Relaxed structures from a DFT study of a free-standing (100) film of 8 cation layers cut from tetragonal (P42/nmc) Hf0.5Zr0.5O2; indexed on a 3.6 × 3.6 × 5.2 Å cell, Hf and Zr in alternate planes, with 3 HCl taken up on each face per 37 Å² cell

They can include metastable forms, forms that only their symmetry keeps from distorting, and reference structures, such as a clean host or a free molecule. Many lattices were held, and may come from another functional. Learned potentials proposed many of the starting structures, and made any amorphous part.

A film (6 Cl, 6 H, 8 Hf, 32 O and 8 Zr atoms), relaxed in r2SCAN+rVV10:
60
Lattice="5.1805 0 0 0 7.1601 0 0 0 31.4" pbc="T T F"
H 0.244 1 6.997
O 4.778 1.776 6.984
H 0.237 2.56 6.983
Cl 1.86 3.661 7.083
Cl 1.886 7.085 7.119
H 4.293 1.78 7.887
Cl 4.185 5.378 8.749
O 3.613 1.785 9.31
O 1.073 1.784 9.415
Hf 2.251 0.115 9.544
Zr 2.238 3.485 9.532
O 1.569 5.385 9.851
Hf 4.854 1.796 10.967
O 3.584 7.092 11.138
O 3.575 3.656 11.157
O 0.957 0.159 11.313
O 0.94 3.438 11.299
Zr 0.009 5.375 11.283
O 4.161 1.797 12.925
O 1.511 5.358 12.894
Zr 2.559 0.025 13.037
Hf 2.591 3.59 13.043
O 4.1 5.379 13.063
O 1.649 1.822 13.272
O 3.653 0.044 14.813
Zr 0.014 1.812 14.752
O 3.637 3.561 14.796
O 1.054 3.659 14.84
Hf 5.147 5.37 14.835
O 1.043 7.102 14.758
Hf 2.611 0.027 16.566
O 1.524 1.739 16.561
O 4.122 1.836 16.605
Zr 2.563 3.585 16.649
O 4.105 5.352 16.587
O 1.535 5.455 16.643
O 0.928 3.575 18.128
O 3.658 0.018 18.338
Hf 5.167 1.807 18.358
Zr 0.018 5.373 18.364
O 1.066 0.039 18.507
O 3.596 3.599 18.476
Zr 2.568 0.022 20.118
O 1.636 1.96 20.101
O 1.62 5.238 20.088
O 4.182 1.741 20.244
O 4.173 5.465 20.263
Hf 2.904 3.602 20.434
O 1.007 0.012 21.549
Zr 0.339 1.912 21.869
Hf 0.326 5.282 21.856
O 1.504 3.613 21.986
O 4.145 3.612 22.09
Cl 3.572 0.016 22.652
H 3.464 3.617 23.513
Cl 0.718 1.735 24.318
Cl 0.688 5.471 24.282
H 2.34 2.838 24.417
O 2.979 3.622 24.416
H 2.332 4.398 24.403

A film (6 Cl, 6 H, 8 Hf, 32 O and 8 Zr atoms), relaxed in r2SCAN+rVV10:
60
Lattice="5.1805 0 0 0 7.1601 0 0 0 31.8" pbc="T T F"
H 3.883 0.996 7.001
H 0.291 1.092 7.365
O 4.587 1.569 7.381
Cl 1.945 7.14 7.437
Cl 1.998 3.625 7.473
H 4.279 1.711 8.384
Cl 4.233 5.56 9.134
O 3.643 1.765 9.684
O 1.092 1.751 9.789
Hf 2.267 0.077 9.945
Zr 2.255 3.449 9.858
O 1.598 5.351 10.212
Hf 4.876 1.782 11.35
O 3.607 3.659 11.498
O 3.569 7.118 11.544
O 0.952 0.126 11.686
O 0.968 3.418 11.675
Zr 0.029 5.338 11.658
O 4.175 1.82 13.304
O 1.526 5.341 13.273
Zr 2.559 0.012 13.424
Hf 2.615 3.574 13.396
O 4.116 5.361 13.429
O 1.659 1.812 13.642
Zr 0.024 1.808 15.132
O 1.043 7.093 15.132
O 3.658 0.033 15.187
O 1.059 3.645 15.223
O 3.638 3.561 15.17
Hf 5.153 5.355 15.21
Hf 2.618 0.017 16.943
O 1.532 1.727 16.938
O 4.129 1.828 16.979
Zr 2.57 3.576 17.02
O 4.112 5.345 16.964
O 1.542 5.447 17.016
O 0.935 3.566 18.502
O 3.666 0.013 18.714
Hf 5.174 1.799 18.735
Zr 0.026 5.363 18.738
O 1.075 0.029 18.882
O 3.604 3.588 18.851
Zr 2.576 0.014 20.493
O 1.643 1.951 20.477
O 1.629 5.229 20.465
O 4.19 1.732 20.622
O 4.183 5.456 20.637
Hf 2.913 3.593 20.81
O 1.017 0.004 21.927
Zr 0.347 1.904 22.248
Hf 0.335 5.274 22.232
O 1.512 3.604 22.363
O 4.153 3.604 22.467
Cl 3.581 0.003 23.029
H 3.473 3.608 23.897
Cl 0.722 1.728 24.697
Cl 0.699 5.46 24.66
H 2.349 2.828 24.799
O 2.987 3.612 24.799
H 2.339 4.387 24.784

A film (6 Cl, 6 H, 8 Hf, 32 O and 8 Zr atoms), relaxed in r2SCAN+rVV10:
60
Lattice="5.1805 0 0 0 7.1601 0 0 0 32.3" pbc="T T F"
Cl 4.673 1.422 7.021
H 0.26 2.431 7.368
H 1.013 0.258 7.918
Cl 1.779 3.806 7.902
H 1.744 6.007 8.025
O 1.767 6.94 8.33
Cl 4.135 5.53 9.528
O 1.023 1.748 10.164
O 3.52 1.771 10.281
Hf 2.245 0.103 10.435
Zr 2.221 3.43 10.364
O 1.534 5.352 10.689
Hf 4.859 1.778 11.792
O 3.615 3.72 11.974
O 3.61 7.024 12.014
O 0.986 3.377 12.13
Zr 0.01 5.352 12.132
O 0.99 0.171 12.156
O 4.171 1.809 13.75
O 1.519 5.337 13.71
Zr 2.573 0.007 13.895
Hf 2.623 3.576 13.876
O 4.11 5.351 13.938
O 1.673 1.81 14.148
Zr 0.03 1.804 15.6
O 3.654 3.527 15.648
O 1.062 7.076 15.601
O 3.675 0.051 15.664
O 1.075 3.654 15.693
Hf 5.162 5.352 15.697
Hf 2.624 0.017 17.415
O 1.531 1.723 17.399
O 4.111 5.339 17.437
O 4.131 1.824 17.464
Zr 2.574 3.569 17.497
O 1.545 5.446 17.506
O 0.936 3.559 18.977
O 3.665 0.002 19.192
Hf 5.172 1.795 19.217
Zr 0.027 5.357 19.219
O 3.604 3.592 19.332
O 1.073 0.03 19.364
O 1.623 5.225 20.942
Zr 2.573 0.011 20.971
O 1.642 1.95 20.96
O 4.188 1.729 21.101
O 4.179 5.455 21.12
Hf 2.911 3.591 21.291
O 1.016 0.001 22.408
Zr 0.346 1.901 22.729
Hf 0.332 5.272 22.714
O 1.51 3.603 22.844
O 4.151 3.6 22.948
Cl 3.58 0.007 23.51
H 3.471 3.607 24.376
Cl 0.695 5.459 25.142
Cl 0.722 1.728 25.178
H 2.347 2.828 25.279
O 2.986 3.612 25.278
H 2.337 4.388 25.263
